Simulation summary

bare C54-TiSi2(001), surface Ti atom (bonded to 8 Si, and to O of the adsorbate; level with the adsorbate-free surface's top heavy atom; one of 2 alike) beside intact adsorbed hexafluoroacetylacetone (enol), coverage 0.64 per nm² by PBEsol ΔSCF on r2SCAN+rVV10 geometries (remark: its lab check passed, but had no case like this; the thin slab distorts; the surface is metastable, as it has a lower form; its calibration, in a metal, may not carry over) => Fermi-referenced Ti 2p3/2 XPS binding energy calibrated to a single measured peak 453.94 eV
bare TiN(100), surface Ti atom (bonded to 5 N, and to N of the adsorbate; 0.2 Å above the adsorbate-free surface's top heavy atom) beside intact adsorbed NO, coverage 0.86 per nm² by r2SCAN ΔSCF on r2SCAN+rVV10 geometries (remark: its lab check passed, but had no case like this; its calibration, in a metal, may not carry over) => Fermi-referenced Ti 2p3/2 XPS binding energy calibrated to a single measured peak 454.63 eV